Calculated properties

Formula & Symmetry & Functional & Remark & Enthalpy of mixing ΔH$_{mix}$ from the P63/mmc end members MgTe and ZnTe [meV per atom] \\
\hline
MgZnTe2 & P-31m & DFT-PBEsol & doubtful: the cell and its end members may not have kept one structure & 27.79 \\
MgZn5Te6 & P-31m & WC & doubtful: it includes the strain energy of another functional's geometry & 16.73 \\